otherwise clean Si0.75Ge0.25(001)-2×1, strained to the lattice of Si (−1.0%), reaction Cl* + H* → HCl(g) (recombinative desorption) at neighbouring atoms of two dimers in one row (Si-Cl and Si-H), 2.36 nm² cell by RPBE//r2SCAN+rVV10 (remark: r2SCAN+rVV10 missed its lab check on barriers; one random arrangement of the alloy; the saddle may be that of another motion) => barrier height 2.08 eV, backward barrier from the adsorbed products 0.06 eV, overall energy barrier including desorption (largest rise from any state to a later one) 2.08 eV
amorphous Si3N4 substrate covered with NH2 at 4.3 per nm² and NH at 4.3 per nm², etch step (*N)SiF3 + H2O(g) → *NH + SiF3(OH)(g) (H2O breaking the last Si-N back bond; once the site has reacted with 2 HF; the site also has a dative bond to *NH2), scission of the 1.73 Å bond at five-coordinate Si, initially bound to F (1.61, 1.61, 1.63 Å) and N (1.73, 2.15 Å), 1.16 nm² cell by HSE06-D3(BJ)//r2SCAN+rVV10 with a ωB97M-V cluster correction (remark: r2SCAN+rVV10 missed its lab check on barriers; its edge-sharing tetrahedra may be unusually reactive; one patch of a glass that a learned potential made; one site of one small amorphous model; the surface is metastable, as it has a lower form) => forward barrier from the adsorbed state 1.29 eV, E_TS (relative to separated reactants) 0.89 eV, backward barrier from the surface-bound products 1.66 eV
bare Al(111) surface, etch step HBr(g) → Br (on 1 Al) + H (on 3 Al) (HBr breaking its H-Br bond), surface unit cell of 1.10 nm² by rev-vdW-DF2//r2SCAN+rVV10 (remark: not checked against measurements) => activation energy E_a, referenced to the adsorbed state 0.09 eV, E_TS relative to the separated reactants -0.14 eV, reverse reaction barrier 1.07 eV
(2×1) Si(100) with Cl on every dimer atom, one each, etch step (*Si)SiCl3 + *Si-Cl → *Si-*Si + SiCl4(g) (SiCl4 leaving, with a neighbour's Cl; once the site has reacted with 2 Cl2), surface unit cell of 1.18 nm² by HSE06-D3(BJ)//r2SCAN+rVV10 (remark: r2SCAN+rVV10 missed its lab check on barriers; includes the strain of a crowded layer) => activation energy barrier 0.50 eV, backward barrier from the adsorbed product state 1.02 eV, overall barrier including desorption (largest rise from any state to a later one) 0.50 eV